We ran rev-vdW-DF2 on the band of the C-C stretch of CH bonded to two C (mixed with the antisymmetric deformation of CH3 bonded to C; the lower in wavenumber of 2 such; one mode per cell) at the reacting site after the step O-H* + Hf(MeCp)2Me(OMe) → O-Hf(MeCp)2(OMe)* + CH4 on hydroxylated α-Al2O3(0001) slab bearing 15.3 bridging OH per square nanometer of surface (A_cell = 1.4 nm²) (remark: the product may have lower forms) and found that its mean length of the bonds involved in the stretch is 1.399 Å.
When (Ca, Zr)-codoped w-AlN with Ca on 16.7% and Zr on 16.7% of cation sites ((0001) film, +2% biaxial strain, one Al32Ca8Zr8N48 SQS, single-domain) is calculated with r2SCAN+rVV10 (remark: this method missed its lab check), the piezoelectric charge constant d33,f of a clamped film, perpendicular to the film plane is 12.12 pm/V.
When OH adsorbed on a bare GaN(10-10) slab (coverage 1.01 × 10¹⁴ cm⁻², molecular state) is calculated with r2SCAN+rVV10, the surface deformation energy is 0.85 eV, the adsorbate preparation energy is 0.00 eV, the interaction energy of the deformed adsorbate and surface is -3.76 eV, the nonlocal dispersion contribution to the adsorption energy is -0.08 eV, the ΔZPVE upon adsorption is 0.14 eV and the largest harmonic wavenumber of the adsorbed species is 3768 cm⁻¹.
We ran r2SCAN on Cu (Fm-3m) (in uniaxial strain normal to (111), lateral lattice held) (remark: past the first instability in r2SCAN) and found that its minimum acoustic wave modulus ρv_min² (15.8% strain in tension) is -2.1 GPa and its minimum acoustic wave modulus ρv_min² (16.5% strain in tension) is -3.0 GPa.
When RuCl2(CO)2 adsorbed on Ru(0001) precovered with 4.9 I per nm² (1.02 nm² cell) is calculated with rev-vdW-DF2 (remark: this method missed its lab check on clean surfaces; it binds differently on the clean surface), the shift in adsorption energy vs. the clean surface (positive if weaker) is 2.19 eV.
When an O vacancy near the interface of amorphous HfO2 on amorphous InGaZn4O7 (0.9 Å into the amorphous InGaZn4O7 from interface 2, total charge +1, reaction: H in the O vacancy → the vacancy + H on a nearby anion) is calculated with r2SCAN + harmonic transition-state theory (remark: one path at one site in one model; an end point may not be fully relaxed; only H's modes are counted; no tunnelling; not checked against measurements), the forward H/D kinetic isotope effect at 125 °C is 1.9, the forward H/D kinetic isotope effect at 400 °C is 1.6, the reverse H/D kinetic isotope effect at 125 °C is 5.0 and the reverse H/D kinetic isotope effect at 400 °C is 2.7.
We ran r2SCAN-D4//ωB97X-D3(BJ) on dissociative electron ionisation of an isolated LaI2(OH) molecule into LaI(OH)⁺, atomic iodine and 2 outgoing electrons (remark: not checked against measurements) and found that its 0 K thermochemical threshold energy is 9.35 eV.
We ran binary-encounter-Bethe (BEB) theory on Hartree-Fock orbitals with an ωB97M-V threshold on gaseous Ir(CNMe) (name: (methyl isocyanide)iridium) (remark: not checked against measurements; Hartree-Fock's electronic state may differ from DFT's) and found that its total cross section for ionization by electron impact at 8 eV is 0.144 Å², its total cross section for ionization by electron impact at 10 eV is 0.768 Å², its total cross section for ionization by electron impact at 12 eV is 1.91 Å², its total cross section for ionization by electron impact at 15 eV is 3.57 Å², its total cross section for ionization by electron impact at 20 eV is 6.17 Å² and its total cross section for ionization by electron impact at 30 eV is 9.82 Å².
We ran ωB97M-V/SMD//B3LYP-D4 on the second intermediate in the aqueous cleavage of the Ge-O bond of GeCl2(OH)-OGeH3 (a cluster model of GeO2) by acid hydrolysis with H3O⁺ (3 further explicit waters, etchant at 1 mol/L, associative path; at this point: adduct) and found that its Ge-O WBO (bond to leaving group) is 0.60, its intrinsic atomic orbital (IAO) charge on the Ge center is 1.45 e and its IAO partial charge of the leaving oxygen atom is -0.78 e.
When the electron-induced loss of a singly charged oxygen cation from gas-phase FeOF2 leaving neutral FeF2 and 2 free electrons is calculated with PBE0-D3(BJ)//ωB97X-D3(BJ) (remark: not checked against measurements; the double hybrid and the other functionals disagree), the 0 K thermochemical threshold energy is 15.93 eV.
When the reaction Mo(CO)5* + H2 → Mo(CO)5(H2) (which leaves the surface) on hydroxylated monoclinic ZrO2(-111), with 4.5 bridging OH per nm², carrying the product of Mo(CO)6 → Mo(CO)5* + CO (slab cell with a surface area of 1.33 nm²) is calculated with optB88-vdW//r2SCAN+rVV10 (remark: not checked against measurements), the activation barrier relative to the adsorbed state is 0.99 eV, the ETS − E(separated reactants) is 0.79 eV, the ΔEr for forming the adsorbed products from the non-interacting reactants is 0.49 eV, the overall reaction energy, separated reactants to separated products is 1.20 eV and the energy required to desorb the gaseous product is 0.72 eV.
When the gas-phase dissociation SeOBr2 → SeBr2 + O is calculated with B2GP-PLYP-D3(BJ)//ωB97X-D3(BJ) (remark: not checked against measurements), the bond dissociation energy at 0 K is 3.53 eV.
We ran HSE06 on C substituting for Si close to the interface of SiO2 with the polar 4H-SiC surfaces (3.8 Å into the 4H-SiC from interface 2, the C face, (000-1), of 4H-SiC against SiO2, at a site bonded to 4 C, Fermi level at the VBM of 4H-SiC, against graphite and Si) (remark: one site in one model; its depth differs with its charge; not checked against measurements) and found that its defect formation energy E_f for q = +1 is 4.22 eV.
We ran B2GP-PLYP-D3(BJ)//ωB97X-D3(BJ) on the fragmentation of gaseous AlH(NCO) into AlH and NCO⁻ upon electron capture (remark: not checked against measurements) and found that its 0 K thermochemical threshold energy is 0.37 eV.
We ran ωB97M-V/C-PCM//B3LYP-D4 on the aqueous cleavage of the B-O bond of [B(OH)3-OSiH3]⁻ (a cluster model of borosilicate glass) by F⁻ (reactants plus 3 explicit H2O, etchant conc. 1 M, dissociative mechanism) (remark: this method missed its lab check; the change with temperature is unreliable; continuum solvation is poor at so high a charge) and found that its log10 of the Eyring rate constant per bond (s⁻¹) at 80 °C and 1 M etchant is 3.0.
When H2 adsorbed on a full inhibitor layer of hexafluoroacetylacetone (enol) (bound by Hhfac + NH2* → C5HO2F6* + NH3; 1.7 per nm²) on amorphous Si3N4 with 4.3 NH2 and 4.3 NH per nm² (1.16 nm² cell) is calculated with transition-state theory on r2SCAN+rVV10 (remark: this method missed its lab check on layers' densities and losses; one patch of a glass that a learned potential made; the slab has a lower form), the lg(A/s⁻¹) for desorption of the undissociated molecule, T = 250 °C is 12.0, the log10 of the molecular desorption rate constant in s⁻¹ at 150 °C is 12.4, the log10 of the molecular desorption rate constant in s⁻¹ at 250 °C is 12.3, the log10 of the molecular desorption rate constant in s⁻¹ at 350 °C is 12.3 and the log10 of the molecular desorption rate constant in s⁻¹ at 450 °C is 12.2.